Within r²SCAN, Cd2SnGeP4 (space group I-4) (+1.2% biaxial strain in the (100) plane) is found to have an energy relative to the unstrained cell of 2.054 meV/atom and a mean in-plane stress, positive in tension of 1.128 GPa.
AcZn2VN4 (space group I-42m, #121) (uniaxially strained by -1% along [001]) was studied in r²SCAN, where its volume equals 13 Å³/atom.